| compound | case | functional | remark | log10 of the frequency factor for desorption of the gaseous product in s⁻¹ at 250 °C | log10 of the first-order rate constant for desorption of the gaseous product in s⁻¹ at 250 °C |
|---|---|---|---|---|---|
| methyl-terminated amorphous SiO₂ with residual OH (2.8 Si-CH₃ and 1.4 OH per nm²), a model of SiOCH | reaction O-H* + HBpin → O-B(pin)* + H2 (HBpin = pinacolborane), 1.45 nm² supercell, gas pressure 10 Pa | transition-state theory on r2SCAN+rVV10 | not checked against measurements; one patch of a glass that a learned potential made; the slab may have a lower form | 11.9 | 12.0 |